Computed values

Formula, Symmetry, Case, Method, "r_min(Ca–O), charge state q = 0 [Å]", "Ca displacement from the ideal lattice site, charge state 0 [Å]"
inverse spinel SnZn2O4, P4122, "Ca_{Zn}, Wyckoff position 4c, coordinated by 4 O at an average distance of 1.99 Å", r²SCAN, 2.17, 0.02